Calculated properties

boron at the Σ3 (111)[1-10] symmetric tilt grain boundary in fcc copper, solute coverage of one atom per 0.66 nm²
functional: PBEsol
remark: the same calculation in r2SCAN missed its lab check
segregation energy at the most stable site, relative to an interstitial site in bulk Cu (negative = favorable segregation): 0.00 eV

O at the coincidence interface of Cu(111) with Ti-terminated TiN(111), substituting on the most open Cu site, one solute atom per 0.66 nm², matched at 4:3 surface cells, rotated by 30°, TiN strained by -2.4% and -2.4%
functional: r2SCAN
remark: not checked against measurements; an idealized interface, with no sites tried inside the TiN; the solute relaxes over 1 Å off that site
segregation energy from interstitial solution in bulk copper (negative when the solute is bound): -2.77 eV

C at the coincidence interface of Cu(111) with O-terminated α-quartz SiO2(0001), substituting on the most compressed Cu site, one solute atom per 0.66 nm², matched at 4:1 surface cells, rotated by 0°, SiO2 strained by 2.8% and 2.8%
functional: r2SCAN
remark: not checked against measurements; an idealized interface, with no sites tried inside the SiO2; a lower, rearranged form isn't counted; the solute relaxes over 1 Å off that site
segregation energy from interstitial solution in bulk copper (negative when the solute is bound): 0.40 eV

O at the Cu(111)/h-BN interface (coherent, 2 BN layers), solute on the most open Cu site, one per 0.66 nm², 1:1 cell match, 0° rotation, BN strain 0.7% and 0.7%
functional: r²SCAN+rVV10
remark: not checked against measurements; an idealized interface, with no sites tried inside the BN
segregation energy from interstitial solution in bulk copper (negative when the solute is bound): -0.83 eV